First-principles data

Within r2SCAN, Re4Si7 (P-4c2, no. 116) is found to have a theoretical band-gap energy of 0.61 eV. In the lab, ReSi1.75 (alloy, triclinic, P1) shows a band gap of 0.12 eV (298 K, indirect, optical measurements).

Within HSE06, Cs2SnGeTe4 (P21/c) is found to have a theoretical band-gap energy of 1.63 eV.

Within r2SCAN, Fe2CoP6 (P-1, no. 2) is found to have a theoretical band-gap energy of 0.55 eV.

Within HSE06, chalcopyrite CdSnP2 (I-42d, no. 122) is found to have a theoretical band-gap energy of 1.14 eV. Experimentally, CdSnP2 (I-42d) has a band gap of 1.17 eV (chalcopyrite, 298 K, direct).

Within HSEsol, BaSr5Zn6(CN2)12 (C222, no. 21) is found to have a theoretical band-gap energy of 4.85 eV.

Within DD-RSH-CAM with spin-orbit coupling, Cs2Te3 (Cmc2_1, no. 36) is found to have a theoretical band-gap energy of 1.53 eV.

Within HSE06, alpha-LiAlO2 (R-3m, no. 166) is found to have a theoretical band-gap energy of 8.42 eV.

Within r2SCAN, ordered Ga0.5Al0.5S (C2/c, no. 15) is found to have a theoretical band-gap energy of 2.12 eV.

Within HSE06, SnAsP (Pbam, no. 55) is found to have a theoretical band-gap energy of 1.06 eV.

NiAl9 (P4/mmm) was studied in r2SCAN, where its theoretical band-gap energy equals 0.00 eV.

alpha-TiNI was studied in HSE06, where its theoretical band-gap energy equals 0.54 eV.

Within r2SCAN, Al4Si3O12 (I-42d, no. 122) is found to have a theoretical band-gap energy of 6.40 eV.